| crystal | symmetry | theory | E_surf [J/m²] |
|---|---|---|---|
| Cu₄Se₅S(100) surface | Pmmn | r²SCAN | 0.28 |
| Ni₃Gd(10-11) surface | R-3m | r²SCAN | 1.78 |